Calculations on random substitution of silicon by palladium in palladium silicide (P-62m, no. 189) (c = 3.2/100 per lattice site, or 10% relative to Si sites only) with DFT (PBEsol) (remark: many defects may have changed form on relaxing) yield a d_min(Si–Si) of 3.05 angstrom, a d_min(Si–Pd) of 2.28 angstrom and a d_min(Pd–Pd) of 2.53 angstrom.
Calculations on chemical (antisite) disorder in trichromium silicide (Pm-3n, no. 223) (long-range order parameter S = 0.75, with 1 fully ordered and 0 fully disordered) with DFT (PBEsol) yield a d_min(Si–Si) of 2.44 angstrom, a d_min(Si–Cr) of 2.24 angstrom and a d_min(Cr–Cr) of 2.17 angstrom.